compound & space group & case & theory & remark & result \\
\hline
CrB-type AlHf & - & 10 GPa & DFT-PBE & - & density of states within about 0.2 eV of the Fermi level 0.528 states/eV per atom; mean Fermi velocity 4.984 10⁵ m/s \\
Ni$_{4}$Pd$_{3}$Si & No. 6 & moments aligned ferromagnetically & DFT-PBEsol & - & density of states within about 0.2 eV of the Fermi level 1.270 states/eV per atom; spin polarisation near the Fermi level -27.37 %; largest spin moment on one atom 0.224 μB \\
C$_{5}$Si$_{3}$Ti$_{2}$ & No. 160 & uniaxial strain ε = -0.8% along [1$\bar{1}$00] & DFT-PBEsol & - & volume 11.3 Å³/atom \\
BN & No. 194 & (0001) plane strained biaxially by +2.4% & rVV10 & - & mean electron effective mass 0.56 m_e \\
Bi$_{5}$SbTe$_{6}$ & No. 156 & - & GFN1-xTB (tight binding) & - & shear modulus (Hill average) 25.31 GPa; Young's modulus (Hill average) 68.08 GPa; elastic constant C11 107.1 GPa; elastic constant C12 40.51 GPa; elastic constant C13 68.06 GPa; elastic constant C33 96.01 GPa \\
B$_{2}$FePt & No. 119 & - & revPBE & - & net magnetic moment 0.20 μB/atom \\
Bi$_{2}$InSbTe$_{6}$ & - & two-dimensional structure, in-plane strain: +1.5%, biaxial & PBE+D3(BJ) & doubtful & ionization energy 5.32 eV \\
AlO$_{3}$Sc & No. 155 & uniaxial strain ∥ [0001]: +2.4%, transverse dimensions constant & rigid-ion Morse (force field) & - & energy relative to the unstrained cell 6.640 meV/atom; uniaxial stress, positive in tension 8.666 GPa \\
Nb2C & Pnma & -1.6% uniaxial strain along [010] & vdW-DF-cx & - & density of states within about 0.4 eV of the Fermi level 0.425 states/eV per atom; energy relative to the unstrained cell 4.019 meV/atom; uniaxial stress, positive in tension -6.233 GPa \\
AlB$_{5}$N$_{6}$ & No. 8 & - & DFT (LDA) & doubtful: it includes the strain energy of another functional's geometry & formation energy -1.54 eV/atom \\
zinc-blende CHf & - & uniaxial strain ε = -1.2% along [111] & PBE0@PBE & doubtful: the step to a band edge, which was taken from another method's bands, may not hold here & calculated band gap 1.47 eV \\
Fe$_{2}$Ni$_{3}$Pt$_{3}$ & No. 99 & uniaxial strain ∥ [001]: +2%, transverse dimensions constant & MACE-MPA-0 (machine-learned potential) & - & energy relative to the unstrained cell 4.835 meV/atom; uniaxial stress, positive in tension 5.665 GPa \\